| formula | case | method | remark | net Co loading per cycle at T = 300 °C [atoms/nm²] | net Si loading per cycle at T = 300 °C [atoms/nm²] |
|---|---|---|---|---|---|
| thermal ALD of CoSi2 on Si-terminated CoSi2(111) from Co(tmeda)Cl2, then SiH2Cl2 | doses: 10 Pa for 2 s then 100 Pa for 10 s, with 5 s purges, tmeda: tetramethylethylenediamine | a mean-field microkinetic model on RPBE//rev-vdW-DF2 (worse than guessing on published processes) | this model missed its lab check; growth from the precursor alone may be false; the precursor already loosens a ligand as it lands; the model has no sink for the precursor's carbon, so any that stays limits growth; some by-products' volatility is assumed; saturation is unsure, as dense layers rebuild the surface; no growth of CoSi2; that may be false, as this functional puts deposition too far uphill | 0.021 | 0.021 |